DFT results

We ran DFT-r2SCAN on interstitial Cu (Cu_i) diffusion in zirconium diboride (P6/mmm) (remark: not checked against measurements; may not be converged with the cell's size) and found that its highest saddle-point energy along the Cu diffusion path relative to bulk Cu is 9.09 eV. When interstitial Ru (Ru_i) diffusion in niobium (Im-3m) is calculated with DFT-r2SCAN (remark: not checked against measurements), the highest saddle-point energy along the Ru diffusion path relative to bulk Ru is 2.39 eV. We ran optB86b-vdW on r²SCAN geometries on interstitial Al (Al_i) diffusion in titanium diboride (P6/mmm) (remark: not checked against measurements; may not be converged with the cell's size) and found that its highest saddle-point energy along the Al diffusion path relative to bulk Al is 11.51 eV. We ran optB86b-vdW on r²SCAN geometries on interstitial Co (Co_i) diffusion in tungsten (Pm-3n) (remark: not checked against measurements) and found that its highest saddle-point energy along the Co diffusion path relative to bulk Co is 5.00 eV. We ran RPBE on r²SCAN geometries on interstitial Ni (Ni_i) diffusion in zirconium (P63/mmc) (remark: not checked against measurements) and found that its highest saddle-point energy along the Ni diffusion path relative to bulk Ni is 1.01 eV. We ran optB86b-vdW on r²SCAN geometries on Sn migration by the interstitial mechanism in WSi2 (I4/mmm) (remark: not checked against measurements; may not be converged with the cell's size; a lower, disordered structure isn't counted) and found that its highest saddle-point energy along the Sn diffusion path relative to bulk Sn is 10.49 eV. When interstitial Ni (Ni_i) diffusion in molybdenum disilicide (I4/mmm) is calculated with RPBE on r²SCAN geometries (remark: not checked against measurements; may not be converged with the cell's size), the highest saddle-point energy along the Ni diffusion path relative to bulk Ni is 5.11 eV. We ran optB86b-vdW on r²SCAN geometries on interstitial Ru (Ru_i) diffusion in hafnium diboride (P6/mmm) (remark: not checked against measurements; may not be converged with the cell's size) and found that its highest saddle-point energy along the Ru diffusion path relative to bulk Ru is 11.97 eV.